YMn3Ga9 in C2/m, +1.5% strain applied along the [001] axis by r²SCAN -> density of states within about 0.4 eV of the Fermi energy 0.435 states/eV per atom, spin polarization ratio near the Fermi energy -27.33 %, largest on-site spin moment 3.278 Bohr magnetons
Cd$_{2}$Al in Immm, No. 71, at the lattice parameters of Ag$_{2}$Al by GGA-PBEsol (remark: doubtful: a control may not isolate what it is meant to, or may not be quite as described) -> density of states within about 0.4 eV of the Fermi energy 0.394 states/eV per atom
Ba$_{2}$Os$_{3}$O$_{8}$ in C2/m, No. 12 by DFT-LDA -> density of states within about 0.4 eV of the Fermi energy 0.606 states/eV per atom
SrFeRhAs$_{2}$ in F222, No. 22, I$\bar{4}$m2 configuration by GGA-PBEsol (remark: doubtful: it relaxed to a cell whose proportions differ from the given one's by over 8%) -> density of states within about 0.4 eV of the Fermi energy 0.547 states/eV per atom